Task: estimate the r2SCAN result for Ag3SF [R3] (remark: signs depend on the cell's orientation).
Answer: e11 -0.31 C/m², e14 0.14 C/m², e15 -0.30 C/m², e22 0.02 C/m², e31 -1.20 C/m² and e33 -0.26 C/m²